Simulation summary

According to HSEsol, Nb₂Pt in #129 has a volume of 16.7 Å³ per atom.